{"compound": "amorphous InGaZnO4", "system": "O atom (bonded to 2 Ga and 1 Zn; 2.87 Å from the defect) at an O vacancy holding one H (charge -1; as H on metal; the missing O was bonded to 1 In, 1 Ga and 2 Zn; nearest metals Ga at 2.0 Å, In at 2.1 Å, Zn at 2.3 Å, Zn at 2.4 Å and In at 3.6 Å)", "method": "LAK on r2SCAN geometries", "remark": "such values missed their lab check; a learned potential made the glass; it may ionize in a larger cell; metals trap two of the electrons, and in HSE06 such forms are almost never as stable as charge +1; the sign means little, as η is near 1", "NQCC C_Q for ¹⁷O [MHz]": -3.70}